hybrid DFT (HSE06) run on ScPd9Ag2 in P4/mmm finished: N(E) within ~0.4 eV of E_F = 0.578 states/eV per atom
HSEsol run on Sn3NbS8 in P2/m, #10 finished: N(E) within ~0.4 eV of E_F = 0.133 states/eV per atom
DFT (r2SCAN) run on Ir3Ca5O12 in P-62m, #189, Li at the Ca position (Li_Ca) (6-fold site), 1 in 10 finished: N(E) within ~0.4 eV of E_F = 0.555 states/eV per atom
DFT (r2SCAN) run on Al2Ga3P3Sb2 in R3m, #160, S at the Sb position (S_Sb) (next to 4 Ga), 1 in 8 finished: N(E) within ~0.4 eV of E_F = 0.159 states/eV per atom
DFT-PBEsol run on BiPd9V2 in P4/mmm, #123, neutral vacant Pd site (Va_Pd) (site 4 of 4), 24-atom cell finished: N(E) within ~0.4 eV of E_F = 0.927 states/eV per atom, spin polarization P close to the Fermi level = 52.02 %, total spin moment m_s of the cell = 4.902 μ_B, largest atomic spin magnetic moment = 1.239 μ_B
MS1 run on GaCoFeSi in F-43m, #216 finished: N(E) within ~0.4 eV of E_F = 0.583 states/eV per atom
HSE03 run on ε-TiO, Nb at the Ti position (Nb_Ti) (3-fold site), 1 in 18 (remark: doubtful: the average over energy may be far from the value at the Fermi level itself, and can even change the other way) finished: N(E) within ~0.4 eV of E_F = 0.241 states/eV per atom
DFT (r2SCAN) run on Cu3Ni4Co in P2/m, #10, neutral vacant Ni site (Va_Ni) (next to 8 Cu and 4 Ni), 32-atom cell finished: N(E) within ~0.4 eV of E_F = 0.939 states/eV per atom, spin polarization P close to the Fermi level = -60.76 %, total spin moment m_s of the cell = 15.56 μ_B, largest atomic spin magnetic moment = 2.050 μ_B